r2SCAN predicts that B_C at an a-type edge threading dislocation in CSi [P6₃mc] (polytype 4H, 1/3⟨11-20⟩(11̄00) slip system, ξ = [0001], minimum-energy core among those found, linear defect density of 1 per 10.1 Å) has a shortest interatomic distance from B in the bulk crystal (charge state -1) of 1.91 Å and a Löwdin charge of B in the bulk, charge state -1 of -1.15 e.
r2SCAN predicts that boron interstitial at the 90° Shockley partial in Si [Fd3̄m] (Burgers vector 1/6⟨112⟩, line along ⟨110⟩, glide plane (111), core structure: glide set, with the single-period reconstruction, one defect per 15.4 Å of line) has a shortest interatomic distance from B in the bulk crystal (charge state +1) of 2.02 Å and a Löwdin charge of B in the bulk, charge state +1 of -0.68 e.
PBEsol gives B interstitial at the 60° 1/2⟨110⟩ dislocation in Cu [Fm3̄m] (b = 1/2⟨110⟩, line direction ⟨110⟩, slip plane (111), defect spacing of 7.6 Å along the line) a nearest-neighbor distance of B in the bulk of 1.93 Å and a Löwdin atomic charge on B (bulk) of -1.52 e.
r2SCAN predicts that B on C's site at the Lomer edge dislocation in C [Fd-3m] (Burgers vector 1/2⟨110⟩, line along ⟨110⟩, glide plane (001), core structure: 5/7 ring, one defect per 10.1 Å of line) (remark: the crystal between the cell's cores is strongly sheared) has a nearest-neighbor distance of B at the dislocation core, charge state -1 of 1.62 Å, a Löwdin Q(B), core site, charge state -1 of 0.00 e, a distance r from the core center, most stable site, charge state -1 of 1.5 Å and a percentage excess in Voronoi volume, in the pristine core, at its preferred site in charge state -1 of 29.4 %.